First-principles data

compound	space group	functional	result
Ba2ScTiS6	R-3m, No. 166	r2SCAN	Ba-5d N(EF) per eV per Ba atom 0.081; Sc-3d N(EF) per eV per Sc atom 0.060; Ti-3d N(EF) per eV per Ti atom 0.057; S-3p N(EF) per eV per S atom 0.81
Ba2GaAsN	P21/m, No. 11	r2SCAN+rVV10	Ba-5d N(EF) per eV per Ba atom 0.48; Ga-4s N(EF) per eV per Ga atom 0.071; Ga-4p N(EF) per eV per Ga atom 0.32; As-4s N(EF) per eV per As atom 0.044; As-4p N(EF) per eV per As atom 0.22; N-2p N(EF) per eV per N atom 0.13
Cu3O4	P21/c	r2SCAN	Cu-3d N(EF) per eV per Cu atom 0.36; O-2p N(EF) per eV per O atom 0.31
Ca2MgNi4Sb3	P-4m2	r2SCAN	Ca-3d N(EF) per eV per Ca atom 0.35; Ni-3d N(EF) per eV per Ni atom 0.59; Sb-5s N(EF) per eV per Sb atom 0.029; Sb-5p N(EF) per eV per Sb atom 0.40
Ca4In3	R-3	r2SCAN	Ca-3d N(EF) per eV per Ca atom 0.34; In-5s N(EF) per eV per In atom 0.037; In-5p N(EF) per eV per In atom 0.56
Ca3AgSi3	C2/m, No. 12	r2SCAN	Ca-3d N(EF) per eV per Ca atom 0.17; Ag-4d N(EF) per eV per Ag atom 0.053; Si-3p N(EF) per eV per Si atom 0.25
HoFe2Si2	I4/mmm, No. 139	r2SCAN	Ho-5d N(EF) per eV per Ho atom 0.33; Fe-3d N(EF) per eV per Fe atom 0.32; Si-3p N(EF) per eV per Si atom 0.14
Ba2Cu3InGe4	P-4m2, No. 115	r2SCAN	Ba-5d N(EF) per eV per Ba atom 0.31; Cu-3d N(EF) per eV per Cu atom 0.15; In-5s N(EF) per eV per In atom 0.030; In-5p N(EF) per eV per In atom 0.10; Ge-4s N(EF) per eV per Ge atom 0.030; Ge-4p N(EF) per eV per Ge atom 0.47
Sc5AsSe5	C2/m	r2SCAN	Sc-3d N(EF) per eV per Sc atom 0.65; As-4s N(EF) per eV per As atom 0.002; As-4p N(EF) per eV per As atom 0.056; Se-4p N(EF) per eV per Se atom 0.050
Sc4RuPd2Sn	R-3m, No. 166	r2SCAN	Sc-3d N(EF) per eV per Sc atom 0.29; Ru-4d N(EF) per eV per Ru atom 0.22; Pd-4d N(EF) per eV per Pd atom 0.16; Sn-5s N(EF) per eV per Sn atom 0.011; Sn-5p N(EF) per eV per Sn atom 0.17
Pd6Cu5Ge	Immm, No. 71	r2SCAN	Pd-4d N(EF) per eV per Pd atom 0.16; Cu-3d N(EF) per eV per Cu atom 0.12; Ge-4s N(EF) per eV per Ge atom 0.048; Ge-4p N(EF) per eV per Ge atom 0.39
Y8GeTe3S3	R-3m, No. 166	r2SCAN+rVV10	Y-4d N(EF) per eV per Y atom 0.63; Ge-4s N(EF) per eV per Ge atom 0.003; Ge-4p N(EF) per eV per Ge atom 0.084; Te-5s N(EF) per eV per Te atom 0.005; Te-5p N(EF) per eV per Te atom 0.083; S-3p N(EF) per eV per S atom 0.044